amorphous phase of In-Ga-Zn-O with 1:4:1 cation stoichiometry, O atom (bonded to 1 In, 2 Ga and 1 Zn; 3.63 Å from the defect) at an O vacancy (charge 0; the missing O was bonded to 1 In, 1 Ga and 1 Zn; nearest metals In at 2.3 Å, Zn at 2.3 Å, Ga at 2.6 Å, Ga at 2.6 Å and Zn at 3.2 Å); HSE06 on r2SCAN geometries (remark: such values missed their lab check; a learned potential made the glass; it may ionize in a larger cell; includes a lasting rearrangement of the glass); quadrupole coupling C_Q of ¹⁷O 3.77 MHz
low quartz (SiO2), Zr_{Si}-H_{i} complex, ground-state configuration in each charge state; DD-r2SCAN (remark: not checked against measurements); relaxation volume (charge -1, Fermi level at the valence band top) 31.2 Å³; relaxation volume (charge -1, Fermi level at the conduction band bottom) 10.5 Å³; slope of the formation energy with tensile biaxial strain in the (001) plane (charge -1, Fermi level at the valence band top) -112 meV/%; slope of the formation energy with tensile strain under uniaxial stress along [100] (charge -1, Fermi level at the valence band top, minimum over orientations) -90 meV/%; slope of the formation energy with tensile strain under uniaxial stress along [100] (charge -1, Fermi level at the valence band top, maximum over orientations) -9 meV/%